DFT results

With r²SCAN on HSE06 geometries, we obtain for the Ca(Al)–Hf(Al) complex in corundum (Al₂O₃) (charge -1, spin 1/2, about C3 symmetry, nucleus: Al with 6 O at 1.84 to 2.01 Å, 3.52 Å from the atom with the most spin, mean of 3 alike) (remark: the isotropic part lacks core polarization) an isotropic hyperfine parameter a for ²⁷Al of 1.85 MHz and a ²⁷Al dipolar hyperfine coupling b (A_∥ = a_iso + 2b) of 0.56 MHz.
With DD-PBE0 on HSE06 geometries, we obtain for Be on Al's site next to Ge on Al's site in wurtzite AlN (space group P63mc) (charge +1, spin 1/2, about C1 symmetry, nucleus: Al with 4 N at 1.86 to 1.90 Å, 1.88 Å from the atom with the most spin) (remark: the isotropic part lacks core polarization) an isotropic hyperfine parameter a for ²⁷Al of -28.4 MHz and a ²⁷Al dipolar hyperfine coupling b (A_∥ = a_iso + 2b) of 1.17 MHz.